First-principles data

F4 Ni1 [P1̄], O at the F position (3-fold site), substitution level 1/28; r²SCAN+rVV10; a-axis lattice constant 3.044 Å; lattice parameter b 3.046 Å; lattice constant c 7.701 Å; mean distance between the dopant and its 3 nearest neighbours 1.867 Å; ΔV/V (per-atom volumes) -0.366 %
C1 Ni6 Zn2 [P4/mmm]; DFT-PBEsol; V/N 11 Å³/atom
Al1 B1 Bi2 Ga4 N4 [Cm]; DFT (r2SCAN); V/N 17 Å³/atom
Co1 F6 Mg1 Sn1 [P312], (112̄0) surface, 10.6 Å slab; hybrid DFT (HSE06); nearest-neighbor distance averaged over all atoms 2.006 Å; vertical distance between the film's topmost and bottommost nuclei 9.845 Å; shortest nearest-neighbor distance 1.918 Å
orthorhombic MnAl₆, Li at the Al position (site 1 of 3), substitution level 1/24; DFT (r2SCAN); substitution energy 0.7 eV
Hg4 S2 Se1 Te1 [I4̄2m], I at the Te position, substitution level 1/4; DFT (r2SCAN); substitution energy -0.1 eV
Ba3 O7 Ru2 [I4/mmm], neutral Ba vacancy defect (12-fold site), 24-atom host supercell, chemical potentials taken from the elemental phases; PET-OMat-S (machine-learned potential); defect formation enthalpy ΔH_f 5.4 eV
In5Ga2P5As2 [Imm2], Si substituting for As (next to 4 In), 1 in 4; DFT-PBEsol (remark: doubtful); substitution energy 1.3 eV